Computed values

compound	space group	system	method	remark	result
GaAs (F-43m) with Se on 3.12% of the As sites (6.9×10²⁰ cm⁻³)	-	periodic array of neutral dopants, at the undoped r2SCAN lattice, no spin-orbit coupling	TASK on r²SCAN geometries	not checked against measurements	Ec(L) − E_CBM in the undoped host 0.337 eV; change with doping in the height of the L valley above the conduction band edge 0.050 eV
amorphous SiO2 with 4.1 OH per 100 Å² of surface	-	MoCl5 adsorbed on a full inhibitor layer of CF3COOH (bound by CF3COOH + OH* → C2O2F3* + H2O; 3.4 per nm²), less one molecule per cell,, 1.45 nm² cell, gas at 10 Pa	transition-state theory on r²SCAN+rVV10	not checked against measurements; one patch of a glass that a learned potential made; the slab has a lower form; with estimated vibrations	log10 θ_mol,eq (fractional, non-reactive) at 400 °C -8.1
Si–O bond cleavage in the silicon oxynitride cluster model Si(NH2)2(OH)-OSiH3 by F⁻ in aqueous solution	-	3 further explicit waters, etchant at 1 mol/L, associative path	ωB97M-V/SMD//B3LYP-D4	this method missed its lab check	electronic complexation energy (reactant complex minus separated reactants) -52.9 kJ/mol; electronic energy of the first transition state (Si-F bond formation) relative to the separated reactants -22.5 kJ/mol; ΔEel(separated reactants → intermediate adduct) -58.2 kJ/mol; electronic energy of the second saddle point (Si-O breaking) relative to the separated-reactant asymptote -6.4 kJ/mol; electronic energy of the post-reactive complex measured from the reactants at infinite separation -71.9 kJ/mol
deprotonation of [CoCl2(H2O)4] in water to give [CoCl2(OH)(H2O)2]⁻, H2O and H⁺	-	-	r²SCAN-D4/SMD//B3LYP-D4 with no outer waters and a literature proton hydration energy	the same calculation in ωB97M-V/SMD missed its lab check; the method's mean absolute error on like measurements is 4.0 log units	−log₁₀ Ka (T = 25 °C) 9.1
β-Si3N4(0001) termination carrying 6.0 NH2 + 6.0 NH per nm²	-	N atom (in C8H24N4Ta; bonded to 2 C and Ta; accepting an H bond from N; one of 4 alike) of the adsorbed product of the step N-H* + Ta(NMe2)5 → N-Ta(NMe2)4* + HNMe2, coverage 0.67 per nm²	HSE06 ΔSCF on r²SCAN+rVV10 geometries	its lab check passed, but had no case like this; the product may have lower forms	N 1s XPS peak position on a binding-energy scale zeroed at the adsorbate-free surface's vacuum level and calibrated with one measured line 401.68 eV; N 1s BE shift from the substrate signal 1.25 eV
lone Mo adatom on an Ti-doped Mo(110) surface (1/4 of top-layer sites substituted)	-	-	r²SCAN+rVV10	the added element's arrangement is assumed	shortest distance to an Mo atom at the transition state of the lowest-barrier hop 2.28 Å; hTS of the easiest hop (zero at the clean surface's outermost atom) 1.76 Å; Bader charge at the saddle point of the lowest-barrier hop -0.25 e; magnitude of the adatom's Hirshfeld magnetic moment (spin only) at the easiest hop's transition state 0.00 μB
bimolecular surface step on Al/Co-terminated CoAl(110) that takes Co(tmeda)Cl2* + AlCl2* to Co(tmeda)Cl* + AlCl3*	-	tmeda: tetramethylethylenediamine	harmonic transition-state theory on RPBE//rev-vdW-DF2	may include the slab's own magnetism; a lower minimum lies just before the saddle; only an estimate, as no saddle converged	lg(kf/s⁻¹) at 200 °C, site-normalised, unit coverages 12.7; lg(kf/s⁻¹) at 300 °C, site-normalised, unit coverages 12.5; lg(kf/s⁻¹) at 400 °C, site-normalised, unit coverages 12.5
cubic diamond (carbon)	-	vacancy–O defect pair (VC–OC), charge -2, spin 1, about Cs symmetry, nucleus: C with 3 C at 1.49 to 1.50 Å, with the most spin	r²SCAN on HSE06 geometries	in a test radical the isotropic part was over 25% off the all-electron value	isotropic HFCC for ¹³C 151 MHz; ¹³C anisotropic hyperfine parameter b (A∥ = a + 2b) 30.6 MHz
interstitial H at the coincidence interface of B20 CoSi(001) with Ta-terminated WC-type TaN(0001)	-	one solute atom per 1.54 nm², matched at 8:21 surface cells, rotated by 0°, TaN strained by -0.5% and -1.5%	r2SCAN meta-GGA	not checked against measurements; an idealized interface, with no sites tried inside the TaN; the host has moments that may be an artifact; the interface was relaxed in a higher electronic state; the conductor would break within itself first	E_seg^FS, interstitial solute from bulk CoSi to the CoSi fracture surface (negative = bound) -1.26 eV
the reaction CH3CH(CH3)NCHCNC(CH3)CH3* + O* → CH3CH(CH3)NCHCNC(CH2)CH3* + OH* on Ni(111)	-	-	RPBE//rev-vdW-DF2	not checked against measurements	reaction energy with each species adsorbed separately 0.77 eV
AlN(0001):H	-	reaction NH2(g) + H* → NH3(g) (abstraction by a radical) at a surface Al atom, H on three top atoms in four, 1.00 nm² cell	r²SCAN+rVV10	not checked against measurements	reactant adsorption energy (negative if bound) -2.53 eV; reaction energy from separated reactants to separated products -1.09 eV; pre-desorption reaction energy, from separated reactants to adsorbed products -3.76 eV; desorption energy of the volatile product 2.67 eV
bcc Mo(110) / bcc W(110) junction	-	the lowest in energy of 3 small samples, listed from the bottom up, strained by up to 0.3%, close-packed rows parallel, with about 25% of the atoms exchanged at random between the two interfacial planes	PBEsol+SOC + Landauer transport	the same calculation in r2SCAN missed its lab check on sharp joins of pure metals; the mixing is imposed, and needn't be stable	RA 0.338 fΩ m²; mean electron reflection probability for incidence from the lower Mo 40.1 %; mean electron reflectance for downward incidence from the upper W 7.11 %; specific Landauer conductance (per unit area) 0.6984 ×10¹⁵ S/m²
Al–Cl bond cleavage in Al(N(CH3)2)Cl2* to give Al(N(CH3)2)Cl* and Cl* on the Al-terminated γ-TiAl(110) surface	-	-	rev-vdW-DF2	this method missed its lab check	intrinsic activation energy of the surface step, from the adsorbed reactant 0.26 eV; Ea,app (from the gas-phase reactant) -2.19 eV
a-In–Ga–Zn–O with cation ratio In:Ga:Zn = 10:1:1	-	O atom (neighbours Zn at 1.96 Å (which has 5 O), In at 2.11 Å (6 O), In at 2.13 Å (3 O); 3.06 Å from the defect) at an O vacancy holding one H (charge -1; as H on metal; the missing O was bonded to 3 In and 1 Zn; nearest metals In at 1.7 Å, In at 2.0 Å, In at 2.3 Å, In at 3.5 Å and In at 3.9 Å)	r²SCAN ΔSCF	not checked against measurements; a learned potential made the glass; it may ionize in a larger cell; metals trap two of the electrons, and in HSE06 such forms are almost never as stable as charge +1; without the cell's charged background, about 0.2 eV higher per unit of positive charge	EB(O 1s) − ⟨EB(O 1s, defect-free film)⟩ -0.32 eV
perovskite LaAlO3	-	(001) film at -2% biaxial strain, space group I4/mcm, pseudocubic axes a ≤ b	DFT (PBEsol)	the same calculation in PBEsol on the r2SCAN+rVV10 structure missed its lab check	optical dielectric constant along the a axis 4.71; optical dielectric constant along the b axis 4.71; optical-frequency dielectric constant for E ∥ c 4.92
beta-silicon carbide	-	Pb-for-C substitution (PbC)	r2SCAN meta-GGA	-	Bader charge of the Pb atom in charge state +1 -1.27 e; Bader charge of the Pb atom in charge state 0 -1.64 e
the gas-phase dissociation AlMe(OEt) → AlMe + OEt	-	-	r²SCAN-D4//ωB97X-D3(BJ)	not checked against measurements; a structure keeps a stray imaginary mode	BDE at 0 K 3.45 eV
hydroxylated α-Al2O3(0001) surface (15.3 bridging OH nm⁻²)	-	reaction O-SiMe3* + Al2Me6 → O-Al2Me5* + SiMe4 (inhibitor's displacement; following O-H* + SiMe3(NMe2) → O-SiMe3* + HNMe2; the grafted Si is bonded to one O of the surface), 1.37 nm² cell	rev-vdW-DF2//r²SCAN+rVV10	not checked against measurements; a higher saddle may lie on the way; a lower path may exist; crowded by its periodic images; other bonds change too	energy barrier measured from the adsorbed state 2.54 eV; ETS relative to separated reactants 1.88 eV; ΔE‡_rev (adsorbed products) 3.07 eV; overall barrier height, largest energy difference between any state and a later, higher one, counting desorption 2.54 eV
substrate-free ZrO2 film 6 cation layers thick, cut parallel to the (-111) plane of the monoclinic P21/c crystal	-	bare, doped with 1 Al for Zr and 1 interstitial H per 44 Å² cell, dopants in the outermost cation layer	one-shot HSE06 on r²SCAN+rVV10 orbitals and geometries	the same calculation in r2SCAN+rVV10 missed its lab check	segregation energy relative to the film center (negative = favorable) -1.282 eV per Al
gaseous MoCp2F⁺	-	singlet, cation of: bis(cyclopentadienyl)fluoromolybdenum	B2GP-PLYP-D3(BJ)//ωB97X-D3(BJ)	-	singlet–triplet electronic energy gap (ET − ES) 0.26 eV
Mo/Si-terminated tetragonal MoSi2(110) with one Si atom 2.3 Å below the surface replaced by Cu	-	-	BEEF-vdW on rescaled rev-vdW-DF2 geometries	the same calculation in rev-vdW-DF2 missed its lab check on pure metals; reference state: run without spin, though it may be magnetic	energy of the impurity at this site relative to the same kind of site 4.5 Å deep (negative means more stable here) -0.02 eV
tantalum carbide	Fm-3m	vacancy-mediated Si diffusion, on Ta's site, paired with a vacancy of Ta	optB86b-vdW on r²SCAN geometries	not checked against measurements; a saddle isn't fully relaxed; activation energies built on it missed their lab check	3D migration barrier 4.48 eV; highest transition-state energy among the impurity hops, referenced to the ground-state impurity–vacancy complex 1.44 eV
amorphous In-Zn-O with In:Zn = 1:2	-	O atom (bonded to 2 In and 2 Zn at 1.94 to 2.36 Å), defect-free, quenched sample 2	r2SCAN meta-GGA	such values missed their lab check; a learned potential made the glass	¹⁷O QCC (C_Q) -3.01 MHz; quadrupolar asymmetry parameter ηQ 0.24
bare Si0.5Ge0.5(100), with buckled dimers (p(2×2))	-	recoil ejection of Ge from the surface, kick along the outward normal to the Ge atom, which has 2 Ge-Ge and 1 Ge-Si bonds to the surface and is outermost, 1.22 nm² cell at 0 K	r²SCAN+rVV10 on r²SCAN geometries	not checked against measurements	frozen-geometry removal energy E_rem of neutral Ge 5.62 eV